Computed values

| compound | symmetry | system | method | remark | line energy (core and elastic parts) [eV/Å] |
|---|---|---|---|---|---|
| InP | F-43m | perfect screw dislocation, Burgers vector 1/2⟨110⟩, line along ⟨110⟩, core structure: glide set, reconstructed with a double period, dipole array with cores 20 Å apart | dielectric-dependent r2SCAN hybrid on r2SCAN geometries | not checked against measurements | 0.700 |